First-principles data

At the PBEsol level, monoclinic Pt2Ni2GeSi3 in Pm shows a formation energy of -0.6 eV/atom.
According to r²SCAN, HfZrO4 in Pc (+0.5% biaxial strain in the (010) plane) has a lattice constant a of 5.160 Å, a lattice constant b of 5.181 Å, a lattice constant c of 5.339 Å, a density of 7.871 g/cm³, a mean distance to the nearest neighbour of 2.079 Å and a shortest distance from Zr to its first shell of neighbours of 2.046 Å.
According to LDA, trigonal cadmium copper oxide (CdCu5O6) in P3m1 (at 8 gigapascals) has a density of states within about 0.4 eV of the Fermi level of 0.922 states/eV per atom and a largest spin moment on one atom of 0.000 μB.
According to PBE, Hf2ZrO6 in P-3m1 has a calculated band gap of 3.6 eV.